Compound, Space group, Functional, Volume [Å3/atom]
SrAgGa₃, "I4mm, No. 107", r2SCAN, 21.3
Zr3Cr2Ga6, Pmmn, r2SCAN, 17.1
MnRh₅Al₄, "P4/mmm, No. 123", r2SCAN, 13.4
ScNi₄Pt, "F4̄3m, No. 216", r2SCAN, 12.6
NaTl₃Te₂, "C2/m, No. 12", r2SCAN+rVV10, 36.2
Mn₂CoNi, "P4/mmm, No. 123", r2SCAN, 12.0
Ca₇Sn₃O₂, "Cmmm, No. 65", r2SCAN, 23.5
BaInGa, "P6̄m2, No. 187", r2SCAN, 32.7